Sn impurity in strained Si(001) under Sb (ε = −4%, Δμ_Sb = −0.35 eV) | LDA | surface energy 0.893 J/m² | mean surface stress -0.547 N/m | distance to a phase boundary 0.44 eV | segregation energy -0.324 eV